DFT-LDA gives Co (Fm-3m) an incompressibility of 286 GPa. When it is measured, the bulk modulus is 187 GPa (fcc).

GGA-PBEsol gives Cd2STe (P3m1) an incompressibility of 48 GPa.

GGA-PBEsol gives In4P2AsSb (Cm) an incompressibility of 56 GPa.

PET-MAD-S 1.6 (machine-learned potential) predicts that MgCd4S5 (I-4) has an incompressibility of 60 GPa.

DFT-LDA gives LiPtGa2 (Fm-3m) an incompressibility of 125 GPa.

MACE-MPA-0 (machine-learned potential) gives Ga4AlSb5 (I-4) an incompressibility of 50 GPa.

PET-MAD-S 1.6 (machine-learned potential) predicts that zinc-blende ZnTe has an incompressibility of 47 GPa. Measurements on it find a bulk modulus of 51 GPa (zincblende).

MACE-MPA-0 (machine-learned potential) gives CaRu2PAs (I4mm) an incompressibility of 95 GPa.